According to GGA-PBEsol, Cu2STe2Zr in #12 has an arithmetic mean of the Voigt and Reuss shear moduli of 22.37 GPa, a polycrystalline Young's modulus (Hill) of 58.49 GPa, a Hill-averaged Poisson ratio of 0.307, a polycrystalline P-wave velocity of 3.595 km/s, a polycrystalline shear wave velocity of 1.897 km/s and a Debye temperature from elastic constants of 223.6 K.

At the HSE06 hybrid DFT level, a neutral Nb-on-Hf antisite defect (site 2 of 2) in Hf2N4NbZr in #25 (32-atom cell, from the pure elements) (remark: doubtful: it includes the strain energy of another functional's geometry) shows an E_f of 1.32 eV.

At the r2SCAN meta-GGA level, STe5Zn6 in #6 shows a lattice parameter along the a axis of 7.339 Å, a cell length b of 4.247 Å and a c-axis length of 10.37 Å.

At the HSE06 hybrid DFT level, Co substituting for Rh in SrRhNiGa2 in I-4m2 (1 in 5) shows a density of states within about 0.4 eV of the Fermi energy of 0.346 states/eV per atom.

At the rev-vdW-DF2 level, a K substitutional on Sr in Al2Mg6Sr in #123 (1 in 4) shows a density of states within about 0.4 eV of the Fermi energy of 0.424 states/eV per atom.

According to HSE06 hybrid DFT, the (10-10) surface plane of NiRh2 in #164 (6.8 Å film) (remark: doubtful: it includes the strain energy of another functional's geometry) has a surface energy per unit area of 2.13 J/m^2.

At the DFT-LDA level, AgPt2 in #11 shows an average volume per atom of 15.1 Å³/atom.

According to v2-sregTM, the (11-20) surface plane of AlC2Hf4Te in #187 (8.4 Å film) has a density of states within about 0.2 eV of the Fermi energy of 0.583 states/eV per atom.

According to rMS-RPBEl, ScNbPd6 in P4/mmm has a density of states within about 0.4 eV of the Fermi energy of 0.419 states/eV per atom.

At the PBEsol+DMFT level, Fe substituting for Ni in Ni2GeO4 in I41/amd (1 in 8) shows a largest paramagnetic-state d-shell local moment at long times of 3.818 μB and a maximum instantaneous local moment of a d shell of 3.842 μB.

At the GGA-PBEsol level, a Ga substitutional on Au in Au4CaPd2 in #139 (1 in 16) shows a substitutional energy of -0.60 eV.

According to GAM, C2MoSiTi2 in #156 has a density of states within about 0.4 eV of the Fermi energy of 0.413 states/eV per atom.

At the r2SCAN+D3(BJ) level, a neutral lattice vacancy (site 3 of 4) in I in #5 (24-atom cell) shows a mean outward relaxation of the nearest neighbours around the defect of -0.390 Å and a maximum atomic displacement in the host lattice of 0.466 Å.

At the HSEsol level, the neutral Cu vacancy in BaCuMg in #129 (24-atom cell) shows a density of states within about 0.4 eV of the Fermi energy of 0.648 states/eV per atom.

At the Hartree-Fock level, Ti substituting for Cu in chalcostibite CuSbS2 in Pnma (1 in 8) shows a total spin magnetic moment of the cell of 1 μB and a maximum local spin moment of 0.982 μB.

According to r2SCAN meta-GGA, the (11-20) surface of In4AlP4Sb in Cm (6.3 Å film) has a ⟨dNN⟩ of 2.509 Å, a slab thickness between the outermost nuclei of 5.301 Å and a minimum nearest-neighbour distance of 2.316 Å.

According to BEEF-vdW, the (1 1 0) surface plane of Cu2MgS2Se2Si in #42 (8.3 Å film) has an E_vac − E_CBM of 4.74 eV.

According to PBEsol+DMFT, a Ga substitutional on Sn in Co2MnSn in #225 (12.5% Ga) has a largest paramagnetic-state d-shell local moment at long times of 3.551 μB and a maximum instantaneous local moment of a d shell of 3.700 μB.

At the r2SCAN meta-GGA level, AuNi2Ta in #69 shows a Debye temperature from elastic constants of 265.2 K.

According to r2SCAN+SOC, the (1 1 0) surface plane of LaPd2Sc in #123 (4.8 Å film) has a vacuum work function of 2.85 eV.

At the rev-vdW-DF2 level, a neutral Ge-on-Hf antisite defect in ordered HfSn0.5Ge0.5O4 in #10 (24-atom cell, from the pure elements) (remark: doubtful: it includes the strain energy of another functional's geometry) shows an E_f of 6.11 eV.

At the rev-vdW-DF2 level, a Cl substitutional on S (site 2 of 2) in P2S3SbY6 in #2 (1 in 9) (remark: doubtful: it includes the strain energy of another functional's geometry) shows a substitutional energy of 1.23 eV.

According to HSE06+D3(BJ), a neutral C-on-N antisite in HgC4N2H4Br2 in C2/m (26-atom cell, from the pure elements) (remark: doubtful: it includes the strain energy of another functional's geometry) has an E_f of 2.13 eV.

According to r2SCAN meta-GGA, a neutral I vacancy in a sheet of Sc2S2BrI (36-atom cell, from the pure elements) has an E_f of 2.70 eV.

According to HSE06 hybrid DFT, a neutral C interstitial in Au3In4Sn2 in I-4m2 (45-atom cell, from the pure elements) (remark: doubtful: it includes the strain energy of another functional's geometry) has an E_f of 4.13 eV.

At the HSE06 hybrid DFT level, a (100) thin film of Au2Sc2Zn3 (about 9 Å thick (on the ordered crystal's own axes), with Cu for the outermost Au) shows a vacuum work function of 3.55 eV.

According to r2SCAN meta-GGA, a Sc substitutional on Pb in pyrite-type O2Pb (1 in 8) has a lattice parameter along the a axis of 5.341 Å, an average distance from the impurity site to the 6 nearest atoms of 2.148 Å and a volume change per atom of -1.409 %.

At the GGA-PBEsol level, a neutral La vacancy in LaRu2In2B in P4/mmm (24-atom cell, from the pure elements) shows an E_f of 3.16 eV.

According to HSE12, the (1 0 0) surface plane of AlIn2N3 in #119 (5.1 Å film) has an ionization potential of 5.80 eV.

At the optB88-vdW level, a neutral Nb-on-Ti antisite defect in Nb4Ti4Zn in #139 (27-atom cell) shows a density of states within about 0.4 eV of the Fermi energy of 1.199 states/eV per atom.

At the r2SCAN+D3(BJ) level, Cl4N6SSe3V2 in #1 shows a formation energy from the elements of -0.28 eV per atom.

According to GGA-PBEsol, the (1 0 0) surface plane of KPrTe4 in #125 (10.2 Å film) has a vacuum work function of 4.30 eV.